[RPBE//r2SCAN+rVV10] LaF3(0001), reaction LaH* + 2 F* → La vacancy + LaHF2(g) at a top La atom (originally bonded to 9 F), 1.33 nm² cell (remark: not checked against measurements): ΔE_des of the etch product = 3.64 eV
[ωB97M-V/SMD//B3LYP-D4] the fifth intermediate in the aqueous cleavage of the Si-N bond of Si(NH2)2(OH)-N(SiH3)2 (a cluster model of silicon nitride) by HF, 3 further explicit waters, etchant at 1 mol/L, associative path; at this point: adduct: Wiberg bond index of the Si–N bond to the leaving group = 0.36, charge of the central Si in Knizia's intrinsic atomic orbital scheme = 1.79 e, partial charge on the leaving nitrogen from intrinsic atomic orbital analysis = -1.08 e, WBI of the newly formed Si–F bond = 0.47
[DFT (PBEsol)] C-doped tetragonal ZrO2 (P42/nmc) with 3.12% of the cation sites substituted, stress-free, one quasi-random Zr31CO64 cell (remark: not checked against measurements; the cell is held, and may deform if free): mean optical dielectric constant = 5.50
[transition-state theory on RPBE//r2SCAN+rVV10] clean Si(001)-2×1, with one As atom just under the site, reaction SiH2Cl2(g) → SiHCl2* + H* (dissociative adsorption) at the two atoms of one dimer (bare Si and bare Si), 2.36 nm² cell (remark: r2SCAN+rVV10 missed its lab check on barriers): log10(rate/s⁻¹) per free site from the gas at 1 Torr, 400 °C = -3.0, log10(rate/s⁻¹) per free site from the gas at 1 Torr, 600 °C = -2.0, log10(rate/s⁻¹) per free site from the gas at 1 Torr, 800 °C = -1.3, log10(rate/s⁻¹) per free site from the gas at 1 Torr, 1000 °C = -0.8
[vdW-DF2] HfCp2Cl2 adsorbed on Ru(0001), with a quarter layer of O in hcp hollows (2×2), coverage 0.99 per nm², intact: shortest Hf(adsorbate)-O(surface) bond length = 2.16 Å
[PBE0-D3(BJ)//ωB97X-D3(BJ)] dissociative attachment process e + TaHCl3 → Cl⁻ + TaHCl2 in the gas phase (remark: not checked against measurements): minimum energy thermochemically required for the reaction at 0 K = 1.06 eV
[ωB97M(2)//PBE0-D3(BJ)] gas-phase reaction Mg(acac)2(OH2) → Mg(acac)2 + H2O, acac: acetylacetonato (remark: not checked against measurements): bond dissociation enthalpy at 298 K = 41.1 kJ/mol
[r2SCAN+rVV10] Pca2₁ ZrO2 with Al on 12.5% and Ta on 12.5% of the cation sites, stress-free, one quasi-random Zr24Al4Ta4O64 cell: volume per cation = 33.25 Å^3, mean polar off-site displacement of the anion sublattice from fluorite = 0.209 Å
[rev-vdW-DF2] Zn_Si in NiSi(111) (Ni/Si-terminated, site depth 4.9 Å), axes b < a < c: height of Zn relative to the top atomic plane of the clean surface = -4.88 Å, distance of Zn from the ideal lattice position = 0.08 Å, distance from the zinc atom to its nearest nickel neighbor = 2.41 Å, distance from the zinc atom to its nearest silicon neighbor = 2.66 Å, QTAIM charge of Zn = 0.28 e, maximum displacement of the host atoms = 0.18 Å
[r2SCAN meta-GGA] amorphous InGaO_x (In/Ga = 1/1), H atom (neighbours In at 2.44 Å (which has 5 O); nearest O at 2.69 and 2.73 Å; H at 0.760 Å) at an O vacancy holding two H (charge +1; as H2; the missing O was bonded to 1 In and 2 Ga; nearest metals Ga at 1.8 Å, In at 2.1 Å, Ga at 3.0 Å, Ga at 3.0 Å and Ga at 3.2 Å) (remark: not checked against measurements; a learned potential made the glass; it may ionize in a larger cell; this form is never the stable one in HSE06): isotropic ¹H HFCC = -5.2 MHz, ¹H hyperfine interaction along the principal axis of weakest coupling = 8.5 MHz, middle eigenvalue of the ¹H hyperfine matrix (ordered by magnitude) = -11.4 MHz, ¹H hyperfine coupling tensor principal component (largest in magnitude) = -12.6 MHz
[HSE06 hybrid DFT] regular homopolar Si-Si bond near the Si4O5N2/Si(001) interface, 1.0 Å into the Si from interface 1, total charge +1, reaction: among the atoms of Si-H-Si, a step that breaks Si-H and Si-H and forms Si-Si and O-H (remark: one path at one site in one model; a more direct path may be much lower; not checked against measurements): E_a (forward) = 1.97 eV
[r2SCAN+rVV10] stack of MoSe2, WSe2 and WSe2 (bottom to top) in AbA BcB CaC stacking, sites lettered from the bottom, anions in capitals, strained to a common lattice (remark: not checked against measurements): energy of the valence band top at the Gamma point measured from the vacuum level above = -5.182 eV, VBM weight on layer 1 from the bottom = 11 %, VBM weight on layer 2 from the bottom = 59 %, VBM weight on layer 3 from the bottom = 30 %, E_CBM(K) − E_vac (top side) = -4.061 eV, layer-projected weight of the conduction band minimum (CBM) on layer 1 from the bottom = 100 %
[r2SCAN meta-GGA] amorphous InGaO_x (In/Ga = 3/1), In atom (bonded to 4 O; to 5 O without the defect; 3.24 Å from the defect) at interstitial H (charge +1; as a hydroxyl; nearest metals In at 2.4 Å, Ga at 2.7 Å, In at 2.7 Å, In at 2.8 Å and In at 2.9 Å) (remark: such values missed their lab check, which had only other elements; a learned potential made the glass; the sign means little, as η is near 1): ¹¹⁵In NMR quadrupolar coupling parameter C_Q = -248 MHz, electric-field-gradient (EFG) asymmetry η = 0.90
[optB88-vdW//rev-vdW-DF2] CH(SiCl2)CHCHCHCH ring adsorbed on the Si-terminated (011) face of RhSi in the MnP structure (cell setting b < a < c) (remark: the same calculation in rev-vdW-DF2 missed its lab check): E_f (vs. HCl(g), SiH4(g), CH4(g), H2(g)) = 1.45 eV
[r2SCAN+rVV10] Pca2₁ HfO2 with Ba on 3.12% and Nb on 6.25% of the cation sites, stress-free, one quasi-random Hf29Nb2BaO64 cell, single domain, axis 1 the long one and 3 along the polarization as counted from fluorite (remark: not checked against measurements): C11 = 371 GPa, C22 = 392 GPa, C33 = 369 GPa, C23 = 130 GPa, C13 = 108 GPa, C12 = 147 GPa
[HSE06 hybrid DFT] La- and Cl-doped o-ZrO2 (Pca2₁), La on 3.12% of cation sites and Cl on 1.56% of anion sites, stress-free, one quasi-random Zr31LaO63Cl cell, single domain, axis 1 the long one and 3 along the polarization as counted from fluorite (remark: not checked against measurements): C44 = 86 GPa, C55 = 75 GPa, C66 = 112 GPa
[transition-state theory on r2SCAN+rVV10] a-Ta2O5 with an OH site density of 4.7 sites/nm², reaction O-H* + Hf(NMe2)4 → O-Hf(NMe2)3* + HNMe2 (Hf(NMe2)4 = tetrakis(dimethylamido)hafnium) at a full inhibitor layer of (dimethylamino)trimethylsilane (bound by SiMe3(NMe2) + H* → SiC3H9* + C2H7N; 3.9 per nm²), 1.27 nm² cell, gas at 10 Pa (remark: not checked against measurements; from a constrained structure, not a true saddle; one patch of a glass that a learned potential made; the final products' energy is unknown; the slab has a lower form; with estimated vibrations): log10 of the site-normalised net rate (s⁻¹) at 150 °C, parallel reactions not considered = -64.0, log10 of the site-normalised net rate (s⁻¹) at 250 °C, parallel reactions not considered = -53.1, log10 of the site-normalised net rate (s⁻¹) at 350 °C, parallel reactions not considered = -45.6
[RPBE] Rh self-adatom on fcc Rh(100), in a larger cell of 175 sites, ideal cut (remark: the same calculation in r2SCAN missed its lab check): migration energy barrier = 0.87 eV
[ωB97M(2) with measured sublimation enthalpies and rev-vdW-DF2's formation energy of the solid] reaction Co(iPr-dad)2(g) + 2 SiH2Cl2(g) → CoSi2(s) + 2 CH3CN(g) + 5 C2H2(g) + 2 HCN(g) + 7 H2(g) + 4 HCl(g), iPr-dad: 1,4-diisopropyl-1,4-diazabutadiene (remark: the same calculation in ωB97M-V missed its lab check): enthalpy of reaction at 298 K = 18.18 eV
[r2SCAN ΔSCF on r2SCAN+rVV10 geometries] monoclinic HfO2(-111) hydroxylated to 2.3 bridged and 2.3 terminal OH groups/nm², C atom (bonded to O and Mo; one of 5 alike) of intact adsorbed Mo(CO)6, coverage 0.76 per nm² (remark: not checked against measurements; a bond of the surface opens): core-level C 1s binding-energy shift (relative to C bonded to O and Mo in gaseous hexacarbonylmolybdenum) = -1.73 eV, initial-state part of the C 1s shift (relative to C bonded to O and Mo in gaseous hexacarbonylmolybdenum) = -0.23 eV, final-state (screening) part of the C 1s shift (relative to C bonded to O and Mo in gaseous hexacarbonylmolybdenum) = -1.50 eV
[r2SCAN+rVV10] Mg cluster with 2 atoms on Cu(111), lowest form found, unreacted with the surface (remark: this method missed its lab check): −E_form per atom of the adsorbed cluster, relative to isolated adatoms (positive = stable) = -0.09 eV, ΔE for detaching one adatom to infinite separation on the surface = -0.17 eV, energy per atom relative to the bulk metal = -0.15 eV, cluster binding energy per atom with respect to atoms in vacuum (> 0 if bound) = 1.97 eV
[transition-state theory on HSE06-D3(BJ)//r2SCAN+rVV10 with a CCSD(T) cluster correction] H/Ge(110) surface, H-covered everywhere but the reaction site, reaction CH3* + H* → CH4(g) (recombinative desorption) at two bonded surface atoms (Ge-CH3 and Ge-H), 1.36 nm² cell (remark: r2SCAN+rVV10 missed its lab check on barriers; a higher saddle may lie on the way; the surface rearranged as it relaxed): lg(k/s⁻¹) at 300 °C = -10.9, lg(k/s⁻¹) at 400 °C = -7.3, lg(k/s⁻¹) at 500 °C = -4.6
[r2SCAN with HSE06 band edges] 3C-SiC (F-43m), Ga on C's site, in the growth that favours it most, with chemical potentials relative to the elements of 0 eV for Ga and -0.59 eV for C (remark: not converged with the cell's size; an unsure finite-size correction; not checked against measurements): defect formation energy of the +3 charge state for E_F at the valence band edge = 3.68 eV
[r2SCAN+rVV10] a shorted capacitor of polar (Pca21) Hf0.5Zr0.5O2 (001) between RuAl(110) electrodes, 4 cation planes thick, ordered alloy, CsCl-type RuAl strained to fit the film, abrupt single-domain model, polarization counted from cubic fluorite (remark: not checked against measurements; rough, as the film has no bulk-like middle): polarisation perpendicular to the film for its central atomic structure at E = 0, relative to Fm-3m fluorite = 55.8 μC cm⁻², perpendicular strain ε_⊥ at the centre of the film, measured from bulk with the same in-plane lattice = -0.5 %